Task: estimate the DFT (PBEsol) result for diffusion of the pair of substitutional Cu and a vacancy on Ti sites along the Σ17 (410)[001] symmetric tilt grain boundary in rock-salt TiN (remark: not checked against measurements).
Answer: migration barrier (along [001]) 3.06 eV, migration barrier (along [1-40]) 3.66 eV, migration barrier in the easiest direction minus the bulk's 0.07 eV and migration barrier in the easiest direction minus the bulk's, plus the segregation energy -1.35 eV

Task: estimate the RPBE result for diffusion of the pair of substitutional Cl and a vacancy on Al sites along the Σ5 (310)[001] symmetric tilt grain boundary in CsCl-type NiAl (remark: not checked against measurements; a path might leave an antisite behind; a lower path may exist).
Answer: migration barrier (along [1-30]) 3.06 eV, migration barrier in the easiest direction minus the bulk's -0.66 eV and migration barrier in the easiest direction minus the bulk's, plus the segregation energy -2.72 eV

Task: estimate the DFT (PBEsol) result for vacancy-mediated diffusion of substitutional Ru paired with a vacancy on the Rh sublattice along the Σ3 (112)[1-10] symmetric tilt boundary of CsCl-type RhAl (remark: not checked against measurements).
Answer: migration barrier (along [1-10]) 3.44 eV, migration barrier (along [11-1]) 4.14 eV, migration barrier in the easiest direction minus the bulk's -0.68 eV and migration barrier in the easiest direction minus the bulk's, plus the segregation energy -0.71 eV

Q: What does r2SCAN meta-GGA give for Re diffusing interstitially in orthorhombic MoN (Pnma, orthorhombic) (setting with b shortest and a longest) (remark: not checked against measurements; the perfect host can distort, which makes this less sure)?
A: The migration barrier (along [010]) is 3.44 eV, the upper bound on the migration barrier (in all three dimensions) is 3.48 eV and the solution energy at the highest saddle (against bulk Re) is 11.81 eV.

Task: estimate the RPBE on r2SCAN geometries result for vacancy-assisted vanadium migration in hexagonal B2Ti (P6/mmm, hexagonal) (Ti-site substitutional–vacancy pair, vacancy also on the Ti site) (remark: not checked against measurements; activation energies built on it missed their lab check).
Answer: migration barrier (within the (001) plane) 5.87 eV, upper bound on the migration barrier (in all three dimensions) 8.37 eV and top of the highest hop in which the guest moves (above the lowest guest-vacancy pair) 5.87 eV

Task: estimate the r2SCAN meta-GGA result for diffusion of the pair of substitutional Cl and a vacancy on Al sites along the coincidence interface of Al3Sc(111) with Si-terminated 3C-SiC(111) (4:13 coincidence cell, rotation angle 13.9°, SiC strained by 4.1% and 4.1%) (remark: this method missed its lab check; an idealized interface; a lower path may exist).
Answer: migration barrier (along [10-1]) 2.43 eV, migration barrier (along [-12-1]) 2.43 eV, migration barrier in the easiest direction minus the bulk's 0.83 eV and migration barrier in the easiest direction minus the bulk's, plus the segregation energy -1.45 eV

Q: What does PBEsol on r2SCAN geometries give for vacancy-assisted Be migration in hexagonal AlCTa2 (P6_3/mmc, hexagonal) (Al-site substitutional–vacancy pair, vacancy also on the Al site) (remark: not checked against measurements; activation energies built on it missed their lab check)?
A: The migration barrier (within the (001) plane) is 0.71 eV and the top of the highest hop in which the guest moves (above the lowest guest-vacancy pair) is 0.62 eV.

Task: estimate the r2SCAN meta-GGA result for Ir diffusing interstitially in trigonal NNb2 (P-31m, trigonal) (remark: not checked against measurements; a lower, disordered structure isn't counted).
Answer: migration barrier (within the (001) plane) 0.70 eV, migration barrier (in all three dimensions) 1.72 eV and solution energy at the highest saddle (against bulk Ir) 6.57 eV

Q: What does r2SCAN meta-GGA give for diffusion of the pair of substitutional Cl and a vacancy on Si sites in bulk tetragonal WSi2 (remark: this method missed its lab check)?
A: The migration barrier is 1.57 eV.

Q: What does PBEsol on r2SCAN geometries give for Nb migration by the interstitial mechanism in Ta5N6 (P63/mcm) (remark: not checked against measurements; may be a little too low, as the path may rely on the cell's periodic images)?
A: The migration barrier (within the (001) plane) is 4.44 eV, the upper bound on the migration barrier (in all three dimensions) is 6.79 eV and the solution energy at the highest saddle (against bulk Nb) is 5.57 eV.

Task: estimate the r2SCAN meta-GGA result for Cu diffusing interstitially in orthorhombic Si2Zr (Cmcm, orthorhombic) (axis convention c < a < b) (remark: not checked against measurements).
Answer: migration barrier (within the (010) plane) 2.30 eV, upper bound on the migration barrier (in all three dimensions) 4.21 eV and solution energy at the highest saddle (against bulk Cu) 2.88 eV

Task: estimate the RPBE on r2SCAN geometries result for vacancy-assisted vanadium migration in hexagonal Zr (P6_3/mmc, hexagonal) (Zr-site substitutional–vacancy pair, vacancy also on the Zr site) (remark: not checked against measurements).
Answer: migration barrier (within the (001) plane) 0.65 eV, upper bound on the migration barrier (in all three dimensions) 0.70 eV, top of the highest hop in which the guest moves (above the lowest guest-vacancy pair) 0.65 eV and solute-vacancy binding energy (positive if they attract) 0.04 eV

Q: What does HSE06 hybrid DFT give for Au diffusing interstitially in MgO (path: the lowest for long-range travel, charge -1) (remark: not checked against measurements)?
A: The migration barrier is 0.99 eV.

Q: What does HSE06 hybrid DFT give for Sb diffusing interstitially in cassiterite (O2Sn) (path: the lowest for long-range travel along one line, charge +3) (remark: not checked against measurements)?
A: The migration barrier is 1.57 eV, the migration volume (positive if pressure raises the barrier) is -2.9 Å³, the slope of the migration barrier with tensile biaxial strain in the (001) plane is 169 meV/% and the slope of the migration barrier with tensile strain under uniaxial stress along [100] is 35 meV/%.

Task: estimate the PBEsol on r2SCAN geometries result for vacancy-assisted Nb migration in cubic AlIr (Pm-3m, cubic) (Al-site substitutional–vacancy pair, vacancy also on the Al site) (remark: not checked against measurements; activation energies built on it missed their lab check).
Answer: migration barrier (in all three dimensions) 3.56 eV and top of the highest hop in which the guest moves (above the lowest guest-vacancy pair) 3.56 eV

Task: estimate the r2SCAN meta-GGA result for vacancy-assisted Ni migration in cubic W (Pm-3n, cubic) (W-site substitutional–vacancy pair, vacancy also on the W site) (remark: not checked against measurements).
Answer: migration barrier (within the (001) plane) 3.07 eV, upper bound on the migration barrier (in all three dimensions) 3.09 eV, top of the highest hop in which the guest moves (above the lowest guest-vacancy pair) 2.90 eV and solute-vacancy binding energy (positive if they attract) 0.16 eV

Q: What does RPBE on r2SCAN geometries give for Ag diffusing interstitially in hexagonal B2Ta (P6/mmm, hexagonal) (remark: not checked against measurements)?
A: The migration barrier (within the (001) plane) is 3.32 eV, the upper bound on the migration barrier (in all three dimensions) is 4.39 eV, the solution energy at the highest saddle (against bulk Ag) is 12.50 eV, the energy of the true interstitial above the lowest form, where it takes a host atom's site is 4.24 eV and the migration barrier as a true interstitial, never resting on a host atom's site is 0.14 eV.

Task: estimate the optB86b-vdW on r2SCAN geometries result for Ru diffusing interstitially in orthorhombic RhSi (Pnma, orthorhombic) (lattice parameters b < a < c) (remark: not checked against measurements).
Answer: migration barrier (along [010]) 1.31 eV, migration barrier (within the (001) plane) 2.24 eV, migration barrier (in all three dimensions) 2.30 eV, solution energy at the highest saddle (against bulk Ru) 4.26 eV, energy of the true interstitial above the lowest form, where it takes a host atom's site 0.27 eV and migration barrier as a true interstitial, never resting on a host atom's site 1.88 eV

Task: estimate the RPBE result for diffusion of the interstitial C along the Σ3 (112)[1-10] symmetric tilt grain boundary in L12 Al3Sc (remark: not checked against measurements).
Answer: migration barrier (along [1-10]) 1.21 eV, migration barrier (along [11-1]) 1.85 eV, migration barrier in the easiest direction minus the bulk's -0.55 eV and migration barrier in the easiest direction minus the bulk's, plus the segregation energy -1.23 eV

Q: What does DFT (PBEsol) give for diffusion of the pair of substitutional Sn and a vacancy on Al sites in bulk θ-CuAl2 (remark: not checked against measurements)?
A: The migration barrier is 0.71 eV.

Q: What does r2SCAN meta-GGA give for vacancy-assisted Cd migration in orthorhombic SiTi (Pnma, orthorhombic) (on the Si site, paired with a V_Si, axes b < c < a) (remark: not checked against measurements; an upper bound; activation energies built on it missed their lab check)?
A: The migration barrier (along [100]) is 3.17 eV, the upper bound on the migration barrier (in all three dimensions) is 3.51 eV and the top of the highest hop in which the guest moves (above the lowest guest-vacancy pair) is 2.62 eV.

Task: estimate the r2SCAN meta-GGA result for diffusion of the Mo self-interstitial along the coincidence interface of tetragonal MoSi2(110) with Ru(0001) (7:19 surface cells in registry, relative rotation 4.2°, ruthenium strained by 1.6% and 1.3%) (remark: this method missed its lab check; an idealized interface; metastable, as the host can rebuild around the defect; the defect's lowest form includes an antisite, and might come apart; a path might leave an antisite behind).
Answer: migration barrier (along [-111]) 2.37 eV, migration barrier (in the plane, perpendicular to [-111]) 2.37 eV, migration barrier in the easiest direction minus the bulk's 0.98 eV and migration barrier in the easiest direction minus the bulk's, plus the segregation energy -2.69 eV

Task: estimate the RPBE on r2SCAN geometries result for vacancy-assisted Rh migration in hexagonal NV (P-6m2, hexagonal) (N-site substitutional–vacancy pair, vacancy also on the N site) (remark: not checked against measurements; an upper bound; activation energies built on it missed their lab check).
Answer: migration barrier (within the (001) plane) 3.44 eV and upper bound on the migration barrier (in all three dimensions) 3.54 eV

Q: What does RPBE on r2SCAN geometries give for Ni migration by the vacancy mechanism in Ti2CN (I41/amd) (an ordered alloy, on Ti's site, paired with a vacancy of Ti) (remark: not checked against measurements; activation energies built on it missed their lab check)?
A: The migration barrier (along [010]) is 3.07 eV, the upper bound on the migration barrier (in all three dimensions) is 3.08 eV and the top of the highest hop in which the guest moves (above the lowest guest-vacancy pair) is 1.07 eV.

Q: What does optB86b-vdW on r2SCAN geometries give for Re diffusing interstitially in orthorhombic CMo2 (Pbcn, orthorhombic) (a < c < b) (remark: not checked against measurements)?
A: The migration barrier (along [001]) is 0.67 eV, the migration barrier (in all three dimensions) is 0.97 eV, the solution energy at the highest saddle (against bulk Re) is 6.61 eV, the energy of the true interstitial above the lowest form, where it takes a host atom's site is 0.15 eV and the migration barrier as a true interstitial, never resting on a host atom's site is 0.52 eV.

Task: estimate the PBEsol on r2SCAN geometries result for Hf migration by the vacancy mechanism in Nb4N3 (I4/mmm) (on Nb's site, paired with a vacancy of Nb) (remark: not checked against measurements; activation energies built on it missed their lab check).
Answer: migration barrier (within the (001) plane) 3.91 eV, upper bound on the migration barrier (in all three dimensions) 4.56 eV and top of the highest hop in which the guest moves (above the lowest guest-vacancy pair) 3.16 eV

Q: What does optB86b-vdW on r2SCAN geometries give for Mn diffusing interstitially in hexagonal B2Zr (P6/mmm, hexagonal) (remark: not checked against measurements)?
A: The migration barrier (within the (001) plane) is 1.14 eV, the migration barrier (in all three dimensions) is 1.49 eV, the energy of the true interstitial above the lowest form, where it takes a host atom's site is 0.53 eV and the migration barrier as a true interstitial, never resting on a host atom's site is 0.61 eV.

Q: What does PBEsol on r2SCAN geometries give for Na migration by the interstitial mechanism in W2C (P-31m) (remark: not checked against measurements)?
A: The migration barrier (within the (001) plane) is 1.45 eV, the migration barrier (in all three dimensions) is 2.99 eV and the solution energy at the highest saddle (against bulk Na) is 7.93 eV.

Task: estimate the r2SCAN meta-GGA result for Be diffusing interstitially in cubic NZr (Fm-3m, cubic) (remark: not checked against measurements).
Answer: migration barrier (in all three dimensions) 1.24 eV and solution energy at the highest saddle (against bulk Be) 6.00 eV

Q: What does PBEsol on r2SCAN geometries give for Rh diffusing interstitially in hexagonal NTa (P-62m, hexagonal) (remark: not checked against measurements)?
A: The migration barrier (along [001]) is 2.44 eV, the upper bound on the migration barrier (in all three dimensions) is 3.30 eV, the energy of the true interstitial above the lowest form, where it takes a host atom's site is 0.92 eV and the migration barrier as a true interstitial, never resting on a host atom's site is 1.52 eV.

Task: estimate the PBEsol on r2SCAN geometries result for Co diffusing interstitially in cubic CZr (Fm-3m, cubic) (remark: not checked against measurements).
Answer: migration barrier (in all three dimensions) 0.61 eV and solution energy at the highest saddle (against bulk Co) 5.71 eV

Q: What does r2SCAN meta-GGA give for diffusion of the interstitial B along the (114)[1-10] symmetric tilt grain boundary in C11b MoSi2 (remark: not checked against measurements)?
A: The migration barrier (along [22-1]) is 2.00 eV.